Simulation summary

compound  space group  case  measured  functional  result
AgCrTiSe₄  Ima2, #46  -  -  r²SCAN  average volume per atom 22.4 Å³ per atom
TlOCl  Pmmn, #59  -  -  optB86b-vdW  density 6.61 g/cm3; energy relative to competing phases 8 meV per atom
Fe₃B₂  P4/mbm, #127  double counting: fixed, kelvin: 600  -  PBEsol+DMFT at 600 K with a fixed double counting  magnetic-ion character at the poorer band edge in DMFT, set to 0 if gapless or if a wide band determines the gap 0.0 %
cinnabar HgTe  -  -  HgTe (F-43m): density = 8.17 g/cm³, cohesive energy = 1.65 eV per atom  r²SCAN  density 8.32 g/cm3; energy relative to competing phases 34 meV per atom; cohesion energy 1.53 eV/atom
BaMn(TeO3)2  R-3  -  -  r2SCAN+U  density 5.32 g/cm3; energy relative to competing phases 253 meV per atom
SrAl2S4  Cccm  -  -  GGA-PBE  theoretical minimum direct band gap 3.90 eV
EuMoO₃N  Cc, #9  -  -  GGA-PBEsol  f-electron excitation energy to the unoccupied bands in the Hubbard-I approximation 7.8 eV
MgMn₂Ni₄Al  P4/mmm, #123  -  -  r²SCAN  average volume per atom 12.4 Å³ per atom